| compound | symmetry | system | theory | result |
|---|---|---|---|---|
| Li$_2$PdCd | Fm-3m | lattice parameters set to Li$_2$PdAg values | r2SCAN meta-GGA | DOS near E$_F$ (about ±0.2 eV) 0.300 states/eV per atom |
| AgCuIn4 | I422 | - | revPBE | DOS near E$_F$ (about ±0.2 eV) 0.383 states/eV per atom |
| GaP | P6$_3$/mmc | - | DFT (PBEsol) | DOS near E$_F$ (about ±0.2 eV) 0.351 states/eV per atom |
| rock-salt BP | - | - | DFT (PBEsol) | DOS near E$_F$ (about ±0.2 eV) 0.374 states/eV per atom; average Fermi velocity 11.01 10⁵ m/s; total energy per atom referenced to the zinc-blende (B3) structure 986.6 meV/atom |
| Fe$_6$PtNi | P4/mmm | - | DFT (PBEsol) | DOS near E$_F$ (about ±0.2 eV) 0.907 states/eV per atom; spin polarization around the Fermi energy -62.07 %; maximum local spin moment 2.817 μB |
| Heusler AuCuZn$_2$ | - | - | r2SCAN meta-GGA | DOS near E$_F$ (about ±0.2 eV) 0.234 states/eV per atom; average Fermi velocity 14.20 10⁵ m/s |
| LiAg$_2$ | P2/m | [010] axis strained uniaxially by +0.5% | DFT-LDA | DOS near E$_F$ (about ±0.2 eV) 0.251 states/eV per atom; strain-induced change in total energy 0.050 meV/atom; uniaxial stress (+ tensile, − compressive) 0.325 GPa |
| Ti3PtSi4 | Pm | - | DFT-LDA | DOS near E$_F$ (about ±0.2 eV) 0.639 states/eV per atom |
| V$_3$Co$_2$NiSi$_3$ | P3m1 | - | DFT-LDA | DOS near E$_F$ (about ±0.2 eV) 0.568 states/eV per atom; maximum local spin moment 0.000 μB |
| Ba$_2$BiTaO$_6$ | P4/mmm | - | DFT (PBEsol) | DOS near E$_F$ (about ±0.2 eV) 0.097 states/eV per atom |
| AuCuCo$_2$As$_2$ | P-4m2 | - | RPBE | DOS near E$_F$ (about ±0.2 eV) 0.846 states/eV per atom |
| MoAl$_3$ | P4/mmm | - | DFT-LDA | DOS near E$_F$ (about ±0.2 eV) 0.567 states/eV per atom; average Fermi velocity 5.447 10⁵ m/s |